r2SCAN predicts that a neutral gallium vacancy in GaAlO3 (R32, no. 155) (40-atom supercell, referenced to the pure elements) (remark: doubtful: it includes the strain energy of another functional's geometry) has a formation enthalpy of 9.43 eV. PBEsol gives a neutral Hf vacancy (site 3 of 3) in Hf3ZrC2N2 (Pmm2) (32-atom cell, from the pure elements) a formation enthalpy of 5.30 eV. r2SCAN+D3(BJ) predicts that a neutral silicon vacancy in silicon(IV) oxide (Ima2, no. 46) (supercell of 36 atoms, under silicon-rich conditions) (remark: doubtful: it includes the strain energy of another functional's geometry) has a formation enthalpy of 16.93 eV. PBEsol gives a neutral strontium antisite on the magnesium site in LiSr4Mg (I422, no. 97) (24-atom supercell, referenced to the pure elements) a formation enthalpy of 0.69 eV. MACE-MPA-0 (machine-learned potential) gives a neutral titanium vacancy in TiSnTe4 (P2/m, no. 10) (24-atom supercell, referenced to the pure elements) (remark: doubtful: it includes the strain energy of another functional's geometry) a formation enthalpy of 2.73 eV. LDA predicts that a neutral Mg vacancy (site 2 of 2) in Mg2SnSiN4 (I-4) (32-atom cell, from the pure elements) (remark: doubtful: it includes the strain energy of another functional's geometry) has a formation enthalpy of 5.76 eV. revTPSS gives a neutral antimony vacancy (site 2 of 5) in Ga2Al3Sb5 (Cm, no. 8) (30-atom supercell, referenced to the pure elements) (remark: doubtful: it includes the strain energy of another functional's geometry) a formation enthalpy of 3.37 eV. PBE gives a neutral tantalum vacancy in anti-CdI2-type ditantalum carbide (in-plane strain: -1.5% biaxial, plane: (0001), cell size: 27 atoms, μ_C at the C-rich limit) (remark: doubtful: it includes the strain energy of another functional's geometry) a formation enthalpy of 3.98 eV. PET-OMAD-S (machine-learned potential) predicts that the neutral copper interstitial in stannic sulfide (Fd-3m, no. 227) (supercell of 24 atoms, under sulfur-rich conditions) has a formation enthalpy of -0.66 eV. PBE predicts that a neutral germanium vacancy (site 1 of 2) in SnGe3O8 (Cmmm, no. 65) (24-atom supercell, referenced to the pure elements) has a formation enthalpy of 10.58 eV. WC predicts that a neutral nitrogen vacancy (site 2 of 3) in Ga2AlN3 (Cmc21, no. 36) (24-atom supercell, referenced to the pure elements) (remark: doubtful: it includes the strain energy of another functional's geometry) has a formation enthalpy of 4.40 eV. PBE gives a neutral tungsten vacancy in WMo2Si6 (C222, no. 21) (36-atom supercell, referenced to the pure elements) (remark: doubtful: it includes the strain energy of another functional's geometry) a formation enthalpy of 2.32 eV.